| Compound | Symmetry | System | Method | Result | lab value |
|---|---|---|---|---|---|
| A15 V₃Au | Pm3̄n | under biaxial strain of +2.4% in the (001) plane | DFT (r2SCAN) | volumetric mass density 9.913 g/cm3; mean nearest-neighbour distance 2.479 angstrom; minimum first-shell distance around V 2.385 angstrom; maximum distance from V to its first-shell neighbors 3.030 angstrom; out-of-plane strain normal to (001) -1.430 % | - |
| cubic LaYRuPd | F4̄3m | - | DFT (r2SCAN) | volumetric mass density 8.239 g/cm3; mean nearest-neighbour distance 3.054 angstrom; cell length a 7.053 angstrom; average Ru-site bond length (8 nearest neighbors) 3.054 angstrom | - |
| orthorhombic MgWO₄ | Cmcm | - | DFT (r2SCAN) | volumetric mass density 5.713 g/cm3; mean nearest-neighbour distance 1.826 angstrom; cell length a 5.773 angstrom; b-axis lattice constant 8.635 angstrom; unit cell dimension c 6.348 angstrom; average W-site bond length (4 nearest neighbors) 1.790 angstrom | MgWO4 (P2/c): density = 6.89 g/cm³ |
| rhombohedral Ti₂Nb₃Fe | R3̄m | - | DFT (r2SCAN) | volumetric mass density 7.009 g/cm3; mean nearest-neighbour distance 2.620 angstrom; cell length a 5.519 angstrom; unit cell dimension c 11.60 angstrom; mean Nb–neighbor distance (12 nearest neighbors) 2.858 angstrom | - |
| rhombohedral Ca₂Rh₃P | R3̄m | - | DFT (r2SCAN) | volumetric mass density 6.958 g/cm3; mean nearest-neighbour distance 2.610 angstrom; cell length a 5.488 angstrom; unit cell dimension c 11.53 angstrom; average P-site bond length (6 nearest neighbors) 2.490 angstrom | - |
| trigonal B₃P₂Bi | P3m1 | - | DFT (r2SCAN) | volumetric mass density 5.828 g/cm3; mean nearest-neighbour distance 2.026 angstrom; cell length a 3.432 angstrom; unit cell dimension c 16.95 angstrom; average Bi-site bond length (4 nearest neighbors) 2.254 angstrom | - |
| Ti6AgGa | P-6m2 | - | DFT (r2SCAN) | volumetric mass density 5.808 g/cm3; mean nearest-neighbour distance 2.813 angstrom; cell length a 5.708 angstrom; unit cell dimension c 4.710 angstrom; average Ga-site bond length (12 nearest neighbors) 2.849 angstrom | - |
| hexagonal BaCuSb | P6̄m2 | - | DFT (r2SCAN) | volumetric mass density 6.113 g/cm3; mean nearest-neighbour distance 2.952 angstrom; cell length a 4.567 angstrom; unit cell dimension c 4.852 angstrom; average Sb-site bond length (3 nearest neighbors) 2.637 angstrom | - |